Within DFT-LDA, Mn substituting for Cu in Cu2CdSnTe4 (space group I-42m) (6.25% Mn) (remark: doubtful: the moment doesn't fit the electron count, so bands are partly filled on this k-mesh) is found to have a calculated gap between filled and empty levels of 0.000 eV.

Within DFT (r2SCAN), C substituting for P in Ag3PSe4 (space group Pmn21) (1 in 4) is found to have a lattice constant a of 7.865 Å, a lattice constant b of 7.292 Å, a lattice constant c of 6.609 Å, a mean distance from the doped site to its 4 nearest neighbours of 2.000 Å and a change in volume per atom of -2.828 %.

Within DFT (r2SCAN), orthorhombic ordered In4.5Ga0.5Sn (space group Pmmm, orthorhombic) is found to have a calculated band gap of 0.00 eV.

Within DFT (r2SCAN), rhombohedral ordered In0.5Ga1.5NSb (space group R3m, rhombohedral) is found to have a density of states within about 0.4 eV of the Fermi level of 0.174 states/eV per atom.

Ti substituting for Sc in Mg2ScPd (space group Cmcm) (1 in 6) was studied in MS-PBEl, where its density of states within about 0.4 eV of the Fermi level equals 0.690 states/eV per atom.

The (11-20) surface of Hf4InC2Sb (space group P-6m2) (8.3 Å film) was studied in HLE17 (remark: doubtful), where its density of states within about 0.2 eV of the Fermi level equals 0.529 states/eV per atom.

Within hybrid DFT (HSE06), Cu-site Mn (MnCu) (site 1 of 4) in trigonal Au2 Cu4 Pd1 Sn5 (space group P3m1, trigonal) (1 of 12 replaced) (remark: doubtful) is found to have a substitution energy of 0.19 eV.

Within DFT (r2SCAN), a (110)-oriented surface of tetragonal Ga1 Re1 Si1 (space group P4/nmm, tetragonal) (6.7 Å thick layer) is found to have a work function of 4.30 eV.

rhombohedral Cr1 Ga1 In1 O6 Sc1 (space group R3, rhombohedral) was studied in AK13, where its hole mass (harmonic mean over directions) equals 4.546 m_e and its largest spin moment on one atom equals 2.936 μB.

tetragonal Ru1 Si1 Y1 (space group P4/nmm, tetragonal) was studied in PBEsol+DMFT, where its calculated band gap equals 0.00 eV.

Within HISS+SOC, a (110)-oriented surface of tetragonal Au1 Cu2 (space group I4/mmm, tetragonal) (6.5 Å thick layer) (remark: doubtful: it includes the strain energy of another functional's geometry) is found to have a surface energy of 1.14 J/m2.

Within hybrid DFT (HSE06), a neutral F vacancy (site 2 of 2) in Fr2KCdF6 (space group I4/m) (30-atom cell) (remark: doubtful: a label or description may not fit the structure that was computed) is found to have a density of states within about 0.4 eV of the Fermi level of 0.465 states/eV per atom.

The (110) surface of Fe4Co3Pd (space group I41/amd) (10.2 Å film) was studied in DFT (PBEsol), where its surface energy equals 2.28 J/m2.

Within DFT (r2SCAN), hexagonal Au1 Cu5 (space group P-62m, hexagonal) is found to have a volume of 12.6 Å³/atom.

Within hybrid DFT (HSE06), a (10-10) film of Ta2Co3Sn (about 13 Å thick (on the ordered crystal's own axes), with Ir for the outermost Co) is found to have a work function of 4.85 eV.

Al-site Cu (CuAl) in CsCl-type PdAl (1 of 16 replaced) was studied in DFT (PBEsol), where its density of states within about 0.4 eV of the Fermi level equals 0.328 states/eV per atom.